Calculated properties

* GeTe₂Y₃ in P3̄m1, neutral Te on the Ge site (TeGe), 24-atom cell: vdW-DF3-opt2 density of states within about 0.4 eV of the Fermi level 0.420 states/eV per atom